When NaCl-type YAs is calculated with r²SCAN, the r2SCAN square-wire resistivity ρ (w = 8 nm, T = 300 K) is 132.8 μΩ cm.
We ran DD-r2SCANH with spin-orbit coupling on rhombohedral barium strontium tungsten oxide (Ba2SrWO6) [R-3, rhombohedral] and found that its DD-r2SCANH minimum direct gap minus fundamental gap is 0.00 eV.
When monoclinic barium tantalum sulfide (Ba3Ta2S8) [P2/m, monoclinic] is calculated with r2SCAN+rVV10, the total magnetic moment per atom is 0.00 μB per atom.
When cubic calcium gold germanide (Ca2AuGe) [Fm-3m, cubic] is calculated with r²SCAN, the total magnetic moment per atom is 0.00 μB per atom.
When monoclinic zirconium carbide (Zr3C2) [C2/c, monoclinic] is calculated with r²SCAN, the total magnetic moment per atom is 0.00 μB per atom.
We ran r²SCAN on cubic Zn3PF3 [Pm-3m, cubic] and found that its total magnetic moment per atom is 0.00 μB per atom.
When cubic cesium lithium rhodium fluoride (Cs2LiRhF6) [Fm-3m, cubic] is calculated with HSE06, the computed band gap is 4.34 eV.
When monoclinic Sc2GaO3(BO3) [P21/m, monoclinic] is calculated with PBEsol, the formation enthalpy is -2.91 eV atom⁻¹.